DFT results

DFT (PBEsol) run on TiAlCu3 (space group #166), R-3m order with 57% unlike pairs (remark: doubtful: a label or description may not fit the structure that was computed) finished: energy relative to the R3m order with 57% unlike pairs = -7.209 meV/atom